Computed values

Calculations on CsSiH (space group #11) with DFT-PBEsol yield a lowest optical phonon frequency at Γ (imaginary shown as negative) of 51.57 cm-1.

With PET-OMAD-S (machine-learned potential), we obtain for In2Ga5PAs6 (space group #160) a lowest optical phonon frequency at Γ (imaginary shown as negative) of 27.98 cm-1.

With DFT-PBEsol, we obtain for V5MnCo4 (space group #123) a lowest optical phonon frequency at Γ (imaginary shown as negative) of 78.99 cm-1.

With PET-OMAD-S (machine-learned potential), we obtain for Rb2CdPbTe4 (space group #121) a lowest optical phonon frequency at Γ (imaginary shown as negative) of 27.07 cm-1.

With MACE-MPA-0 (machine-learned potential), we obtain for Zr5Se3S (space group #8) a lowest optical phonon frequency at Γ (imaginary shown as negative) of 82.75 cm-1.

With DFT-PBEsol, we obtain for Al4GaN5 (space group #82) a lowest optical phonon frequency at Γ (imaginary shown as negative) of 246.0 cm-1.

With DFT-PBEsol, we obtain for CoRhAs2 (space group #11) a lowest optical phonon frequency at Γ (imaginary shown as negative) of 106.6 cm-1.

Calculations on TaZrTi2O8 (space group #89) with SevenNet-l3i5 (machine-learned potential) yield a lowest optical phonon frequency at Γ (imaginary shown as negative) of -83.46 cm-1.

Calculations on CrCoAl (space group #107) with DFT-PBEsol yield a lowest optical phonon frequency at Γ (imaginary shown as negative) of 248.0 cm-1.

Calculations on TaNi7 (space group #187) with MACE-MPA-0 (machine-learned potential) yield a lowest optical phonon frequency at Γ (imaginary shown as negative) of 92.88 cm-1.

Calculations on C18H10Cl2N2O4 (space group #14) with r2SCAN+D3(BJ) yield a lowest optical phonon frequency at Γ (imaginary shown as negative) of 29.21 cm-1.

With SevenNet-0 (machine-learned potential), we obtain for CaLaCo4As4 (space group #123) a lowest optical phonon frequency at Γ (imaginary shown as negative) of 40.32 cm-1.

Calculations on Cs6BiSbSe6 (space group #160) with PET-OMAD-S (machine-learned potential) yield a lowest optical phonon frequency at Γ (imaginary shown as negative) of 20.39 cm-1.

Calculations on In2SiO5 (space group #62) with MACE-MPA-0 (machine-learned potential) yield a lowest optical phonon frequency at Γ (imaginary shown as negative) of 42.17 cm-1.

With MACE-MPA-0 (machine-learned potential), we obtain for Ti3Ge (space group #223) a lowest optical phonon frequency at Γ (imaginary shown as negative) of 157.2 cm-1.

With DFT-r2SCAN, we obtain for H-type La2Si2O7 (uniaxially strained by +1.5% along [010], zero transverse strain) a lowest optical phonon frequency at Γ (imaginary shown as negative) of 47.87 cm-1, an ε_∞ (isotropic average) of 3.434 and a n_∞ (orientational average) of 1.853. In the lab, unstrained La2Si2O7 (phase not stated) shows a refractive index of 1.752 (at 589 nm, least principal value).

Calculations on ScHfN (space group #187) with PET-MAD-S 1.6 (machine-learned potential) yield a lowest optical phonon frequency at Γ (imaginary shown as negative) of 61.22 cm-1.

With PET-OMat-S (machine-learned potential), we obtain for YS2 (space group #14) a lowest optical phonon frequency at Γ (imaginary shown as negative) of 81.08 cm-1.

Calculations on VPbGe (space group #151) with PET-OMat-S (machine-learned potential) yield a lowest optical phonon frequency at Γ (imaginary shown as negative) of 49.65 cm-1.

Calculations on C6H3I3 (space group #19) (4.5 GPa) with r2SCAN+D3(BJ) yield a lowest optical phonon frequency at Γ (imaginary shown as negative) of 34.06 cm-1.

With SevenNet-l3i5 (machine-learned potential), we obtain for PtGe4S2Te3 (space group Cm) a lowest optical phonon frequency at Γ (imaginary shown as negative) of 26.46 cm-1.

With PET-OMAD-S (machine-learned potential), we obtain for Sc3Sb2Se (space group #71) a lowest optical phonon frequency at Γ (imaginary shown as negative) of 57.36 cm-1.

With PET-OMat-S (machine-learned potential), we obtain for KNa2P (space group #59) a lowest optical phonon frequency at Γ (imaginary shown as negative) of 48.01 cm-1.

With SevenNet-0 (machine-learned potential), we obtain for Fe7Ni (space group #139) a lowest optical phonon frequency at Γ (imaginary shown as negative) of 114.5 cm-1.

With DFT-PBEsol, we obtain for YSc2Al2N5 (space group I4/mmm) a lowest optical phonon frequency at Γ (imaginary shown as negative) of -218.3 cm-1.

With PET-OMat-S (machine-learned potential), we obtain for Fe7Co (space group Pmmm) a lowest optical phonon frequency at Γ (imaginary shown as negative) of 113.1 cm-1.

Calculations on Cd3Be2Se5 (space group #44) with SG4 yield a lowest optical phonon frequency at Γ (imaginary shown as negative) of 29.07 cm-1.

With DFT-PBEsol, we obtain for TiNiCuAl (space group #164) a lowest optical phonon frequency at Γ (imaginary shown as negative) of 110.1 cm-1.

Calculations on RhRu6Pt (space group P-6m2) with DFT-HSE06 yield a lowest optical phonon frequency at Γ (imaginary shown as negative) of 118.3 cm-1.

With EAM (force field), we obtain for Co2PtAl4 (space group #44) (remark: doubtful: it relaxed to a cell whose proportions differ from the given one's by over 8%) a lowest optical phonon frequency at Γ (imaginary shown as negative) of 65.70 cm-1.

Calculations on NiCu4 (space group #84) with MACE-MPA-0 (machine-learned potential) yield a lowest optical phonon frequency at Γ (imaginary shown as negative) of 120.7 cm-1.

With DFT-PBEsol, we obtain for C4H14Br2CoN2O6 (space group #14) (with the lattice vectors of C4H14Cl2CoN2O6) a lowest optical phonon frequency at Γ (imaginary shown as negative) of 37.85 cm-1.